Cs2Ba (P63/mmc) was studied in r2SCAN+rVV10, where its atomic volume equals 88 Å^3/atom.
Within r²SCAN, lithium copper aluminum sulfide (LiCuAl2S4) (Pc) is found to have an atomic volume of 19 Å^3/atom.
Ba24MgZr5O36 (P-1) was studied in r2SCAN0, where its atomic volume equals 18 Å^3/atom.
the Cs-Rb compound CsRb2 (Fd-3m) was studied in r²SCAN, where its atomic volume equals 107 Å^3/atom.